Simulation summary

When gaseous NiCl2(NHMe2) is calculated with ωB97M-V//PBE0-D3(BJ), the broken-symmetry singlet–triplet energy difference, E(BS singlet) − E(triplet) is 42.9 kJ/mol.